Simulation summary

- amorphous InGaZnO4 of low density (4.75 g/cm³), In atom (bonded to 5 O at 2.10 to 2.15 Å), defect-free, quenched sample 7: LAK on r2SCAN geometries (remark: such values missed their lab check, which had only other elements; a learned potential made the glass) ¹¹⁵In NQCC (C_Q) 267 MHz